Computed values

Formula & Space group & Method & Computed band gap [eV] & lab value \\
\hline
orthorhombic Tl2CdTe2 & Cmc21 & HSE & 1.61 & - \\
trigonal Tl2S (thallium(I) sulfide) & P-3m1 & HSE & 0.00 & Tl2S (R-3): band gap = 1.0 eV (approximate) \\
orthorhombic Li4TlSe & Cmcm & GGA-PBE & 0.00 & - \\
Na2SnAs2 & Cmc21 & G0W0 with spin-orbit coupling & 0.52 & - \\